r2SCAN+rVV10//rev-vdW-DF2 predicts that Al(CH₃)ClI adsorbed on Al-terminated γ-TiAl(110) (remark: the same calculation in rev-vdW-DF2 missed its lab check; some starts fell apart, so it may be short-lived; the slab's lower magnetic state isn't used) has an adsorption energy (negative if bound) of -1.95 eV and a formation energy (against Al(s), CH4(g), HCl(g), HI(g) and H2(g)) of -3.38 eV.
HSE06-D3//r2SCAN+rVV10 predicts that TaCl₅ adsorbed on hydroxylated α-Al₂O₃(0001) with 15.3 × 10¹⁴ bridging OH per cm² (coverage 0.73 per nm², intact) (remark: not checked against measurements; a bond of the surface opens) has an adsorption energy (negative if bound) of -1.66 eV.